{"compound": "tungsten carbide", "space_group": "No. 187", "system": "freestanding 1.54-nm-diameter nanowire oriented along the [2-1-10] direction, modeled as a periodic W26C26 cell of 52 atoms", "method": "RPBE on rescaled r²SCAN geometries", "remark": "functionals differ widely on its moments; its moments gain little, and may vanish with more k-points; another spin state competes", "lowest signed atom-resolved magnetic moment (positive along the largest moment) [μ_B]": -0.02, "signed sum of atomic magnetic moments in the 52-atom cell [μ_B]": 0.17}